Simulation summary

Al4Ni3Pt(1 0 0) in Cmmm (thickness t = 5.8 Å) was studied in r2SCAN (remark: doubtful: it includes the strain energy of another functional's geometry), where its surface energy equals 2.2 J/m².

pyrite-type palladium diselenide was studied in revTPSS, where its density of states within about 0.4 eV of the Fermi level equals 0.571 states/eV per atom.